gas-phase reaction Ru(C2H5)Cp(CO)2 + Si(OH)(OSiH3)3 → Ru(OSi(OSiH3)3)Cp(CO)2 + C2H6, second reactant: a molecular model of a lone silanol; surface modeled: silica; transition-state theory with Eckart tunneling on PBE0-D3(BJ)//ωB97X-D3(BJ) (remark: not checked against measurements; a lower saddle may exist); log₁₀ of the rate coefficient in cm³ molecule⁻¹ s⁻¹ at 100 °C in the high-pressure limit: -35.3; log₁₀ of the rate coefficient in cm³ molecule⁻¹ s⁻¹ at 200 °C in the high-pressure limit: -31.4; log₁₀ of the rate coefficient in cm³ molecule⁻¹ s⁻¹ at 300 °C in the high-pressure limit: -28.9; log₁₀ of the rate coefficient in cm³ molecule⁻¹ s⁻¹ at 400 °C in the high-pressure limit: -27.2
fluorinated (1̄11)-oriented slab of monoclinic HfO₂ with 18.3 × 10¹⁴ fluorine atoms per cm², reaction Hf* + 4 F* + C2H6(g) → Hf vacancy + HfF3(C2H5)(g) + HF(g) at a top Hf atom (originally bonded to 6 F; already out on the surface, 6.3 Å from its lattice site), in a rebuilt form of the surface, 1.31 nm² cell; r²SCAN+rVV10 (remark: this method missed its lab check on which materials etch; the surface has many rebuilt forms, and lower ones may exist; the surface is metastable, as it has a lower form); overall reaction energy per removed atom: 4.94 eV